tetragonal ordered Sn0.5Ge0.5P [I-42d] was studied in HSE06, where its volume equals 22.5 Å³ per atom. PTaO4 [Cm] was studied in r2SCAN, where its volume equals 13.5 Å³ per atom. Within PBEsol, tetragonal Al4NPAs2 [I-4] is found to have a volume of 18.3 Å³ per atom. FrRb2Ag3Bi2 [R-3m] was studied in HSE06, where its volume equals 37.7 Å³ per atom. Within r2SCAN+D3(BJ), trigonal HfPbSe3Te [P3m1] is found to have a volume of 28.0 Å³ per atom. Within PBEsol, cubic intermetallic BaLa3Pd [Pm-3m] is found to have a volume of 38.8 Å³ per atom. half-Heusler TiPtGe [F-43m] (P = 12 GPa) was studied in PET-OMat-S (machine-learned potential), where its volume equals 16.7 Å³ per atom. tetragonal ordered Sr0.5Ca0.5F2 [I4_1/amd] was studied in r2SCAN, where its volume equals 14.8 Å³ per atom.